Simulation summary

crystal; symmetry; theory; volume [A^3/atom]
hexagonal WSiC2; #186; DFT (r2SCAN); 11.6